| formula | space group | functional | result |
|---|---|---|---|
| Sr3(SeO3)2Cl2 | C2, No. 5 | r2SCAN meta-GGA | mean Bader basin volume V_Bader of Sr 17.3 Å^3; mean Bader basin volume V_Bader of Se 16.3 Å^3; mean Bader basin volume V_Bader of Cl 32.6 Å^3; mean Bader basin volume V_Bader of O 15.5 Å^3 |
| RbAgCl2 | Cmcm, No. 63 | r2SCAN+rVV10 | Bader partial charge averaged over Rb sites 0.86 e; Bader partial charge averaged over Ag sites 0.55 e; Bader partial charge averaged over Cl sites -0.71 e |
| KCe2Cl6 | C2/c, No. 15 | r2SCAN+U | potassium 3p occupation number per atom 5.8; K 3p-band center vs. VBM (occupied states) -15.91 eV; cerium 5d occupation number per atom 1.2; Ce 5d-band center vs. VBM (occupied states) -5.80 eV; cerium 4f occupation number per atom 1.4; Ce 4f-band center vs. VBM (occupied states) -0.83 eV |
| AgFe(SO4)2 | C2/m | r2SCAN+U | hole mass 21° off the c-axis 4.8 mₑ; b-axis hole effective mass 9.4 mₑ; hole mass along an axis tilted 20° from [101] 11 mₑ |